r2SCAN gives a Ga atom (neighbours O at 1.82, 1.91 and 1.96 Å; nearest metal Ga at 3.10 Å; 2.02 Å from the defect) with the most spin in its sphere at an O vacancy holding one H (charge 0; as H on metal; the missing O was bonded to 3 Ga; nearest metals Ga at 1.8 Å, Ga at 2.0 Å, Ga at 2.1 Å, Ga at 3.2 Å and Ga at 3.4 Å) in Ga-Zn-O in the amorphous phase (Ga:Zn at. ratio 5:1) (remark: a learned potential made the glass; it may ionize in a larger cell; this form is never the stable one in HSE06) a site-projected s spin magnetisation (PAW sphere) of 0.217 electrons, a p spin population ρ_p inside the atom's PAW sphere of 0.111 electrons and a n_d↑ − n_d↓ in the atom's PAW sphere of -0.005 electrons.